## bare Ru(0001), reaction Si(nBu)(OH)3 → Si(nBu)(OH)2* + OH* (Si(nBu)(OH)3 = butyltrihydroxysilane), 1.01 nm² cell
r2SCAN+rVV10 results
remark: not checked against measurements
reaction energy with the products still adsorbed, referenced to the separated reactants: -1.98 eV

## bare tetragonal W2N(001), of the β-Mo2N type, reaction aniline → C6H6N* + H* (by C-H scission, on the surface's metal atoms), 1.46 nm² supercell
optB88-vdW//r2SCAN+rVV10 results
remark: not checked against measurements; its electronic state is in doubt; the slab has a lower form
ΔE, separated reactants → adsorbed products, annealed surface: -3.18 eV

## surface reaction CoH(PF3)4_ads → Co(PF3)4_ads + H_ads on CoAl(110), Al/Co termination
optB88-vdW//rev-vdW-DF2 results
remark: this method puts whole depositions too far uphill
reaction energy with each species adsorbed separately: -1.59 eV

## dissociation step MoO((CH3)3CN)(ad) → MoO(ad) + (CH3)3CN(ad) on the Mo(111) slab
RPBE//rev-vdW-DF2 results
remark: this method puts whole depositions too far uphill
reaction energy with each species adsorbed separately: 0.73 eV

## CHCHCHCHCH* -> CHCHCCHCH* + H* on PtSi(011) with Si termination, in the b < a < c setting
optB88-vdW//rev-vdW-DF2 results
remark: not checked against measurements
reaction energy with each species adsorbed separately: 0.06 eV

## bond scission of adsorbed OC(O)CC(O)CFO that gives OC(O)CC(O)CO* and F* on copper (111)
rev-vdW-DF2 results
remark: not checked against measurements
reaction energy with each species adsorbed separately: 0.56 eV

## the reaction Ir(CH2CHCH2)3* + O* → Ir(CH2CHCH2)2(CH2CCH2)* + OH* on Ir(211)
optB88-vdW//rev-vdW-DF2 results
remark: this method puts whole depositions too far uphill
reaction energy with each species adsorbed separately: -0.55 eV

## Si3N4 (amorphous, 4.3 F and 4.3 NH per nm² of surface), reaction Mo(CO)6 → Mo(CO)5* + CO, 1.16 nm² supercell
r2SCAN+rVV10 results
remark: not checked against measurements; its edge-sharing tetrahedra may be unusually reactive; one patch of a glass that a learned potential made; the slab has a lower form
reaction energy with the products still adsorbed, referenced to the separated reactants: 0.10 eV
E(separated products) − E(separated reactants): 0.36 eV
energy required to desorb the gaseous product: 0.25 eV